Simulation summary

DD-PBE0 on HSE06 geometries predicts that the Mn(Ga)-Li(i) associate in wurtzite GaN (#186) (charge 0, spin 5/2, about Cs symmetry, nucleus: Ga with 4 N at 1.90 to 1.96 Å, 3.09 Å from the atom with the most spin, mean of 2 alike) has a CQ(⁶⁹Ga) of -10.4 MHz and a net spin within the atom's Voronoi cell of 0.013 electrons. r²SCAN molecular dynamics gives one impact of a neutral 50 eV Ar atom on β-Si3N4(0001) functionalized with 6.0 F/nm² and 6.0 NH/nm² (normal incidence, impact parameters 0.15 Å to H (0.7 Å above the surface) and 0.52 Å to N (0.2 Å below), slab at 0 K, depth measured from the topmost host atom, positive inward) (remark: one trajectory, not a mean) a projectile kinetic energy at 0.8 fs of 50.03 eV, a projectile kinetic energy at 5 fs of 49.96 eV, a projectile kinetic energy at 9.2 fs of 48.97 eV, a projectile kinetic energy at 13.5 fs of 42.34 eV, a projectile kinetic energy at 16.7 fs of 32.12 eV and a projectile kinetic energy at 18.3 fs of 27.93 eV. PBEsol on r²SCAN geometries predicts that niobium diffusion by exchange with a vacancy in ZrSi2 (#63) (Zr-site substitution with a V_Zr partner, c < a < b setting) (remark: not checked against measurements; activation energies built on it missed their lab check) has a migration barrier within the (010) plane of 5.64 eV, an upper bound on the barrier to 3D long-range migration, Em of 5.88 eV and a highest transition-state energy among the impurity hops, referenced to the ground-state impurity–vacancy complex of 5.76 eV. DD-PBE0 on HSE06 geometries gives the La(Hf)-Ta(Hf) associate in HfO2 (#29) (charge -3, spin 1/2, about C1 symmetry, nucleus: Ta with 6 O at 2.00 to 2.39 Å and 1 Hf at 2.93 Å, part of the defect and with the most spin) (remark: the electron may be partly the host's own) a net spin within the atom's Voronoi cell of 0.555 electrons. LAK on r²SCAN geometries gives an In atom (bonded to 6 O; 3.89 Å from the defect) at an O vacancy (charge 0; the missing O was bonded to 4 In; nearest metals In at 1.6 Å, In at 2.2 Å, In at 2.2 Å, In at 2.6 Å and In at 3.6 Å) in amorphous In-Ga-O with In:Ga = 2:1 (remark: such values missed their lab check, which had only other elements; a learned potential made the glass) a ¹¹⁵In NQCC (C_Q) of -114 MHz. transition-state theory on RPBE//r²SCAN+rVV10 predicts that the reaction O-Y(C5H5)2* + H2O → O-Y(C5H5)(OH)* + CpH (co-reactant's ligand exchange; following O-H* + YCp3 → O-Y(C5H5)2* + CpH; the grafted Y is bonded to one O and one OH of the surface) on hydroxylated bixbyite Y2O3(111) with 3.1×10¹⁴ cm⁻² bridging OH groups (1.94 nm² surface cell) (remark: r2SCAN+rVV10 missed its lab check on barriers; the barrier may be largely the molecule's release from another site) has a log10 k (s⁻¹) for barrier crossing from the adsorbed state, 400 °C of 7.4. RPBE on rescaled r²SCAN geometries gives an unsupported (001) film with a thickness of 1.14 nm, made of TaP (#109) (8-atomic-layer asymmetric slab, ordered O adsorption on the Ta-terminated top side at 9 × 10¹⁴ atoms/cm², 300 K, conduction along the low-conductance in-plane <100> axis) (remark: not checked against measurements; for the clean film: functionals differ widely on its moments) a ballistic conductance relative to the clean film along the same crystal direction of 0.611. r²SCAN+rVV10 predicts that a surface Zn atom (bonded to 3 O, and to O of the adsorbate; level with the adsorbate-free surface's top heavy atom) beside the adsorbed product of the step MeOH → OMe* + H* (MeOH dissociates at a bond to H) on bare wurtzite ZnO(10-10) (coverage 0.75 per nm²) (remark: the product may have lower forms) has a distance from Zn to its nearest bonded O neighbour of 1.94 angstrom, a longest Zn-O bond distance of 2.10 angstrom and a surface–adsorbate Zn–O bond length of 1.95 angstrom.